First-principles data

Formula  Case  Theory  Remark  Binding energy (positive if bound) relative to interstitial F 5.2 Å into the amorphous La2O3 (Fermi level at the CBM of amorphous La2O3) [eV]
F-decorated O vacancy near the interface of amorphous La2O3 on amorphous SiO2  3.1 angstroms inside the La2O3 (amorphous) from interface 1  r2SCAN  one site in one model; a lower electronic state wasn't relaxed; not checked against measurements  -0.19